Computed values

crystal & space group & case & theory & remark & result \\
\hline
Pt₂Ga & Pmma & relaxed using the r2SCAN functional, b the shortest axis and a the longest & PBEsol + Boltzmann transport with a constant relaxation time & the same calculation in r2SCAN missed its lab check on Hall coefficients for a constant mean free path & ordinary low-field Hall coefficient RH for B ∥ a at 295 K (negative for electrons) -27.5 ×10⁻¹⁰ m³/C; low-field ordinary Hall constant at 295 K for a field applied along the b direction (positive if hole-like) -30.6 ×10⁻¹⁰ m³/C; RH (ordinary, B → 0, B ∥ c, T = 295 K, negative if electron-like) 6.83 ×10⁻¹⁰ m³/C; ordinary RH at 295 K (low-field limit, directional average, negative if electron-like) -17.1 ×10⁻¹⁰ m³/C \\
face-centered cubic aluminum & - & r2SCAN lattice parameters and atomic positions & LAK + Boltzmann transport with a constant relaxation time & the same calculation in r2SCAN missed its lab check on Hall coefficients for a constant mean free path & ordinary RH (295 K, B → 0) 0.051 ×10⁻¹⁰ m³/C \\
La₃Pd₅Si & Imma & structure optimized with r2SCAN, axes chosen so that b > c > a & r2SCAN+SOC + Boltzmann transport with a constant mean free path & the same calculation in r2SCAN missed its lab check & ordinary low-field Hall coefficient RH for B ∥ a at 295 K (negative for electrons) -7.66 ×10⁻¹⁰ m³/C; low-field ordinary Hall constant at 295 K for a field applied along the b direction (positive if hole-like) -2.50 ×10⁻¹⁰ m³/C; RH (ordinary, B → 0, B ∥ c, T = 295 K, negative if electron-like) -4.47 ×10⁻¹⁰ m³/C; ordinary RH at 295 K (low-field limit, directional average, negative if electron-like) -4.87 ×10⁻¹⁰ m³/C \\
Li₂CdPb & Fm3̄m & r2SCAN lattice parameters and atomic positions & r2SCAN + Boltzmann transport with a constant mean free path & this method missed its lab check; the mean Hall coefficient's sign depends on the scattering that is assumed; the bands' parts of the mean Hall coefficient nearly cancel, so unequal scattering could change even its sign & ordinary RH (295 K, B → 0) 0.827 ×10⁻¹⁰ m³/C \\
RhGe4 & P3121 & r2SCAN structure & HSE06 + Boltzmann transport with a constant relaxation time & the same calculation in r2SCAN missed its lab check on Hall coefficients for a constant mean free path; so anisotropic that a polycrystal's value can lie far from the mean & ordinary low-field Hall coefficient RH for B ∥ a at 295 K (negative for electrons) 11.0 ×10⁻¹⁰ m³/C; RH (ordinary, B → 0, B ∥ c, T = 295 K, negative if electron-like) 24.0 ×10⁻¹⁰ m³/C; ordinary RH at 295 K (low-field limit, directional average, negative if electron-like) 15.4 ×10⁻¹⁰ m³/C \\
Ca₅Ir & Pnma & r2SCAN-optimized geometry with lattice parameters c < a < b & PBEsol + Boltzmann transport with a constant relaxation time & the same calculation in r2SCAN missed its lab check on Hall coefficients for a constant mean free path & ordinary low-field Hall coefficient RH for B ∥ a at 295 K (negative for electrons) -8.50 ×10⁻¹⁰ m³/C; low-field ordinary Hall constant at 295 K for a field applied along the b direction (positive if hole-like) -2.90 ×10⁻¹⁰ m³/C; RH (ordinary, B → 0, B ∥ c, T = 295 K, negative if electron-like) -5.83 ×10⁻¹⁰ m³/C; ordinary RH at 295 K (low-field limit, directional average, negative if electron-like) -5.74 ×10⁻¹⁰ m³/C \\
Li2AuSn & F-43m & r2SCAN structure & LAK + Boltzmann transport with a constant mean free path & the same calculation in r2SCAN missed its lab check & ordinary RH (295 K, B → 0) 2.32 ×10⁻¹⁰ m³/C \\
B2 RuGa & Pm-3m & r2SCAN structure & LAK + Boltzmann transport with a constant relaxation time & the same calculation in r2SCAN missed its lab check on Hall coefficients for a constant mean free path & ordinary RH (295 K, B → 0) 1.40 ×10⁻¹⁰ m³/C \\
L12 NbRh₃ & - & r2SCAN lattice parameters and atomic positions & r2SCAN + Boltzmann transport with a constant mean free path & this method missed its lab check; the bands' parts of the mean Hall coefficient nearly cancel, so unequal scattering could change even its sign & ordinary RH (295 K, B → 0) 0.959 ×10⁻¹⁰ m³/C \\
dinickel boride & I4/mcm & r2SCAN lattice parameters and atomic positions & r2SCAN + Boltzmann transport with a constant mean free path & this method missed its lab check & ordinary low-field Hall coefficient RH for B ∥ a at 295 K (negative for electrons) 1.18 ×10⁻¹⁰ m³/C; RH (ordinary, B → 0, B ∥ c, T = 295 K, negative if electron-like) -1.03 ×10⁻¹⁰ m³/C; ordinary RH at 295 K (low-field limit, directional average, negative if electron-like) 0.441 ×10⁻¹⁰ m³/C \\
TiReSi & P-62m & r2SCAN structure & LAK + Boltzmann transport with a constant mean free path & the same calculation in r2SCAN missed its lab check; so anisotropic that a polycrystal's value can lie far from the mean & ordinary low-field Hall coefficient RH for B ∥ a at 295 K (negative for electrons) 13.4 ×10⁻¹⁰ m³/C; RH (ordinary, B → 0, B ∥ c, T = 295 K, negative if electron-like) 21.8 ×10⁻¹⁰ m³/C; ordinary RH at 295 K (low-field limit, directional average, negative if electron-like) 16.2 ×10⁻¹⁰ m³/C \\
BaCuN & C2/c & relaxed using the r2SCAN functional, b the shortest axis and a the longest & r2SCAN+SOC + Boltzmann transport with a constant mean free path & the same calculation in r2SCAN missed its lab check; its Fermi surface is small, so slight doping could change this greatly; it has a gap, or nearly one, in some functional, so may be no metal; so anisotropic that a polycrystal's value can lie far from the mean & ordinary RH at 295 K (low-field limit, directional average, negative if electron-like) -440 ×10⁻¹⁰ m³/C \\